Simulation summary

When Si0.5Ge0.5 (alloy, amorphous) is measured, the optical gap is 1.45 eV (film, hydrogenated a-Si,Ge:H, about 50 at.% Ge, glow discharge, Tauc plot). At the HSE level, a (001)-oriented tetragonal ordered Si0.5Ge0.5 surface in P4122, tetragonal (4.2 Å film, hydrogen-capped) shows a calculated energy band gap of 3.35 eV.